antiperovskite Fe$_{3}$PdN by r²SCAN => formation energy from the elements -0.15 eV/atom
RbAuSe (Cmcm) by r2SCAN+rVV10 => formation energy from the elements -0.82 eV/atom
YCI (No. 12) by r2SCAN+rVV10 => formation energy from the elements -1.05 eV/atom
Rb$_{2}$ZrPdAs$_{2}$ (No. 137) by r2SCAN+rVV10 => formation energy from the elements -0.82 eV/atom
Ta$_{2}$Mn$_{3}$OsC (No. 123) by r²SCAN => formation energy from the elements 0.19 eV/atom
Tl$_{4}$CuI$_{5}$ (No. 87) by PBEsol => formation energy from the elements -0.42 eV/atom
BaCa$_{2}$PtAu$_{3}$ (No. 44) by r²SCAN => formation energy from the elements -0.84 eV/atom
Sr$_{2}$CeO$_{4}$ (No. 55) by r²SCAN => formation energy from the elements -3.33 eV/atom
Sr$_{4}$IrPt$_{3}$P$_{4}$ (No. 146) by r²SCAN => formation energy from the elements -1.23 eV/atom
LaRhSi$_{2}$B (No. 107) by r²SCAN => formation energy from the elements -0.57 eV/atom
LiCa$_{3}$SnSb (No. 26) by r²SCAN => formation energy from the elements -0.90 eV/atom
KCuZrSe$_{3}$ (No. 63) by HSE06 => formation energy from the elements -1.30 eV/atom
Rb$_{2}$UHfO$_{6}$ (No. 123) by r²SCAN => formation energy from the elements -3.08 eV/atom
Ba₂ScPaO₆ (I4/m) by r²SCAN => formation energy from the elements -3.65 eV/atom
TiTaB4 (Immm) by r²SCAN => formation energy from the elements -0.94 eV/atom
Th$_{5}$Sc$_{2}$Ir$_{3}$ (No. 127) by r²SCAN => formation energy from the elements -0.61 eV/atom